Calculated properties

Crystal & Space group & Case & expt. & Theory & Remark & Result \\
\hline
B$_{2}$LaNRh$_{2}$ & I4/mmm & - & - & PET-OMat-S (machine-learned potential) & - & elastic stiffness c44 74.06 GPa; ν (Hill average) 0.315; longitudinal acoustic velocity (polycrystalline average) 6.046 km s⁻¹; polycrystalline transverse sound velocity 3.144 km s⁻¹; elastic-constant Debye temperature T$_{D}$ 448.8 K \\
Mo$_{10}$Ta & C2/m & neutral Ta-on-Mo antisite defect (site 3 of 5), 33-atom supercell, Ta-rich conditions & - & HSE06 hybrid DFT & doubtful: it includes the strain energy of another functional's geometry & ΔE$_{f}$ -0.71 eV \\
Hg$_{3}$Se$_{2}$Te & Cc & - & - & GGA-PBEsol & - & Voigt–Reuss–Hill shear modulus 14.01 GPa; VRH-averaged elastic modulus E 38.29 GPa; ν (Hill average) 0.367; longitudinal acoustic velocity (polycrystalline average) 2.880 km s⁻¹; polycrystalline transverse sound velocity 1.322 km s⁻¹; elastic-constant Debye temperature T$_{D}$ 141.7 K \\
Al$_{2}$Pd$_{8}$Sb(100) surface & C2/m & 6.6-Å-thick slab & - & GGA-PBEsol & - & vacuum work function 4.62 eV \\
As$_{3}$SbTe$_{4}$Y$_{8}$ & R$\bar{3}$m & neutral vacancy on the Te sublattice (site 1 of 2), 32-atom simulation cell & - & r2SCAN meta-GGA & - & average outward relaxation of the first-neighbor shell around the defect -0.108 Å; greatest distance moved by any host atom 0.120 Å \\
Heusler InPd$_{2}$Sc(110) surface & - & 9.2-Å-thick slab & - & HSE06 hybrid DFT & - & theoretical band-gap energy 0.00 eV \\
O$_{2}$Zr & Pbcn & - & O2Zr (phase not stated): formation enthalpy -258.2 kcal/mol (298 K) & DFT-LDA & doubtful: it includes the strain energy of another functional's geometry & E$_{form}$ -3.79 eV atom⁻¹ \\
TiHf2NbO8 & Pmm2 & Er substituting for Hf (site 2 of 2), 1 in 4 & - & GGA-PBEsol & - & cell parameter a 3.935 Å; lattice parameter b 3.902 Å; lattice constant c 10.32 Å; mean dopant–neighbour distance over the 6 closest atoms 2.227 Å; relative change in volume per atom 3.139 % \\
Ag3AsSe4 & Pmn21 & - & - & GGA-PBEsol & - & E$_{form}$ -0.03 eV atom⁻¹ \\
BMg$_{3}$N$_{3}$ & P6$_{3}$/mmc & Nb replacing Mg (3-fold site), sublattice concentration 1/24 & - & PBEsol+SOC & doubtful: the moment doesn't fit the electron count, so bands are partly filled on this k-mesh & M$_{tot}$ per cell 2.013 μ_B; largest single-site spin moment (m$_{max}$) 1.071 μ_B; largest single-atom μ$_{orb}$ (magnitude) 0.005 μ_B \\
MgZn6O7 & Cm & neutral O vacancy (site 7 of 7), 28-atom cell, from the pure elements & - & GGA-PBEsol & - & ΔE$_{f}$ 4.71 eV \\
Ca$_{2}$CuO$_{3}$ & Immm & La replacing Ca, sublattice concentration 1/10 & - & MACE-MPA-0 (machine-learned potential) & - & substitution energy E$_{sub}$ -1.47 eV \\